| Formula | Symmetry | Method | E_f [eV atom⁻¹] |
|---|---|---|---|
| strontium palladium oxide (Sr₂Pd₃O₈) | C2/m | DFT (r2SCAN) | -1.39 |